Q: What does r2SCAN+rVV10 give for the band of the Si-O stretch of O bonded to Hf and Si (mixed with the Hf-O stretch of O bonded to Hf and Si; one mode per cell) at the reacting site after the step O-HfCl(OH)2* + H2O → O-Hf(OH)3* + HCl (earlier: HfCl4 binds at O-H and loses Cl as HCl, then H2O replaces the grafted group's Cl with OH, releasing HCl (twice)) on hydroxylated α-cristobalite SiO$_2$(101) (single silanols, 4.9 OH/nm²) (1.6 nm² supercell) (remark: the product may have lower forms)?
A: The average interatomic distance in the bonds that stretch is 1.608 Å, the bond-parallel Cartesian force constant k$_∥$ between the two bonded atoms is 26.6 eV/Å² and the assigned motion's contribution to the vibrational band is 53 %.